crystal & system & theory & remark & result \\
\hline
a-In-Ga-O (In:Ga = 1:5) containing an O_i defect & at the position where it settles into a peroxide moiety at charge 0, one O bridging Ga atoms at 1.91 and 2.04 Å, the other bridging Ga atoms at 2.08 and 2.21 Å & HSE06 & a learned potential made the glass; not checked against measurements, and a related check on crystals missed; a single hole may be bound too weakly; one site in one model; includes a lasting rearrangement of the glass & (−/0) defect level below the bottom of the conduction band 0.86 eV; (2−/−) defect level below the bottom of the conduction band 1.56 eV; (−/0) defect level above the top of the valence band 2.36 eV; (2−/−) defect level above the top of the valence band 1.65 eV \\
aqueous equilibrium [VF6]⁻ + F⁻ ⇌ [VF7]²⁻ & - & ωB97M-V/SMD//B3LYP-D4 with 12 explicit outer waters & this method missed its lab check; the method's mean absolute error on like measurements is 1.8 log units & log₁₀ K_bind (25 °C) -12.8; standard Gibbs free energy of reaction at 25 °C 73.0 kJ/mol \\
tetragonal polymorph of Hf₀.₅Zr₀.₅O₂ (P42/nmc) with titanium replacing 6.25% of the host cations & cell and ions relaxed to zero stress, single Hf₁₅Zr₁₅Ti₂O₆₄ SQS cell & r2SCAN & not checked against measurements; the tetragonal cell has distorted in this method & smallest of the three pseudocubic lattice parameters 5.074 Å; intermediate axis length of the pseudocubic unit cell 5.084 Å; largest pseudocubic lattice parameter 5.248 Å \\
OH/HfN(100) with mixed Hf/N termination & - & rev-vdW-DF2 & the program warned about an electronic state & net Bader charge of the adsorbate -0.68 e; adsorption-induced work function change at a coverage of one adsorbate per 1.03 nm² 0.07 eV; highest harmonic vibrational frequency of the adsorbate 3796 cm^-1 \\
reaction Mo((CH3)3CN)2(N(CH3)2)2* → Mo((CH3)3CN)2(CH3NCH2)(N(CH3)2)* + H* on Mo(110) precovered with 9.1 O per nm² & 1.75 nm² surface supercell & harmonic transition-state theory on RPBE//rev-vdW-DF2 & the barrier may be too high, as the path starts above the reactants' lowest state; the layer rearranges into a higher form than its reference, and a lower one may exist; may be too fast, as any rise to the separated fragments isn't counted & log10(sr) at 300 °C, with sr the reactive sticking coefficient without blocking by the layer -33.2 \\
monoclinic hafnium dioxide & Mn_Hf, q = 0, S = 3/2, approximately C1 symmetry & r2SCAN on HSE06 geometries & - & sum of Hf atomic spin populations 0.03 electrons; sum of Mn atomic spin populations 2.94 electrons; sum of O atomic spin populations 0.04 electrons \\
one-electron reduction of [Mn(OH)₂(H₂O)₄]⁺ to [Mn(OH)(H₂O)₅]⁺ with uptake of one H⁺ in water & - & PBE0-D3(BJ)/SMD//B3LYP-D4 with 12 explicit outer waters & the method's mean absolute error on like measurements is 0.19 V & standard redox potential (vs. SHE) 1.13 V \\
gas-phase dissociative electron attachment e⁻ + HNEt2 → NEt2⁻ + H & parent molecule: diethylamine & CCSD(T)//ωB97X-D3(BJ) & not checked against measurements & thermochemical threshold Eth(0 K) 3.24 eV \\
(N₂)_i in a-GaZnO (Ga:Zn = 2:1) & relative to N₂ gas with EF at the conduction band minimum, for a void-adjacent site whose q = 0 configuration is molecular N₂ with neither N metal-bound & HISS & a learned potential made the glass; not checked against measurements; without dispersion; one site in one model & formation energy of the defect in the 0 charge state 0.41 eV \\
Si(100)-p(2×2) (bare surface, buckled dimers) & reaction GeCl4 → GeCl3* + Cl*, 1.18 nm² periodic slab, gas held at 10 Pa & transition-state theory on r2SCAN+rVV10 & this method missed its lab check on sticking probabilities; a lower path may exist; a lower, reacted state exists & log10 of the site-normalized net reaction rate in s⁻¹ at 150 °C, with competing channels neglected 3.7; log10 of the site-normalized net reaction rate in s⁻¹ at 250 °C, with competing channels neglected 3.2; log10 of the site-normalized net reaction rate in s⁻¹ at 350 °C, with competing channels neglected 2.8; log10 of the site-normalized net reaction rate in s⁻¹ at 450 °C, with competing channels neglected 2.5 \\
the gas-phase dissociative ionization e⁻ + Zr(SiCl3)Cl3 → Zr(SiCl3)Cl2 + Cl⁺ + 2 e⁻ & - & PBE0-D3(BJ)//ωB97X-D3(BJ) & not checked against measurements & thermochemical threshold Eth(0 K) 17.51 eV \\
SiCl₃CH₃(ads) → SiCl₂CH₃(ads) + Cl(ads) on Si-terminated Mo₃Si(110) & - & optB88-vdW//rev-vdW-DF2 & the same calculation in rev-vdW-DF2 missed its lab check & Ea from the adsorbed reactant 0.40 eV; TS energy vs. gas-phase reactant -0.18 eV \\
Rh_Pt defect in a free-standing 1T-PtS₂ monolayer & - & rev-vdW-DF2 & - & equilibrium charge state at midgap -1 e \\
porous organosilicate glass (SiCOH) with two methyl groups to three Si (modelled as Si27C18O45H54) & one Cl2 molecule, at one cell's lowest site, centred 3.02 Å from the nearest atom of the undisturbed glass, closest contact Cl to O 2.69 Å, at rest & r2SCAN+rVV10 & the glass is a bond-switching model; for the intact gas, which may also react with the glass & molecular Bader charge -0.04 e; separation of the bonded atoms in the molecule 2.001 Å; displacement of the most displaced atom of the amorphous host 0.16 Å; glass strain energy 0.02 eV \\
Y₂Si₂O₇ (amorphous) & reaction Si-O + H2O → Si-OH + H-O of one molecule with one Si-O bond, at one 1.62 Å bond picked as typical, with the attacked Si bonded to 4 O, and the leaving O to 1 Si and 2 Y at angles of 96° and 122° to the bond, in the product & r2SCAN+rVV10 & a learned potential made the glass; other bonds change too; the molecule splits at another bond first; the attacked bond doesn't fully break & distance between the attacked Si and the leaving O 1.79 Å; internuclear distance r between the attacked silicon and the oxygen of the attacking molecule 1.83 Å; distance between the attacking molecule's oxygen and the transferring hydrogen 3.13 Å; distance between the leaving-group oxygen and the transferring hydrogen 0.99 Å \\
rock-salt TiN(001) / hcp Ru(0001) junction & from bottom to top, interface supercell of 11:16 surface cells, strain no more than 1.5%, close-packed rows 4° off those of the crystal before & PBEsol & the same calculation in r2SCAN missed its lab check; an idealized interface; a lower structure may exist & Wad (Ru on TiN) 2.22 J/m² \\